[HSE06] ScInGaN3 (space group Cm), neutral Sc_Ga (site 1 of 2), cell size N_atoms = 36: calculated widest gap near the Fermi level = 2.585 eV, calculated gap between filled and empty levels = 2.585 eV
[HSE06] La3NiInSbS6 (space group P1), middle pair (remark: not the ground state): calculated widest gap near the Fermi level = 1.184 eV, calculated gap between filled and empty levels = 1.184 eV, net spin moment of the cell = 4 μB, largest spin moment on one atom = 1.516 μB
[HSE06] In3Al2N3P2 (space group Cm), Pb substituting for In (site 2 of 3), 1 in 9: calculated widest gap near the Fermi level = 0.381 eV, calculated gap between filled and empty levels = 0.000 eV
[MS-PBEl] Rb2MgMnF6 (space group Fm-3m), neutral Li_i, cell size N_atoms = 40: calculated widest gap near the Fermi level = 3.051 eV, calculated gap between filled and empty levels = 0.000 eV